Computed values

F-transfer step from adsorbed RuF3 to the Ru(0001) surface, RuF3* → RuF2* + F* | r2SCAN+rVV10//rev-vdW-DF2 (remark: this method puts whole depositions too far uphill) | reaction energy (each species adsorbed separately) 0.03 eV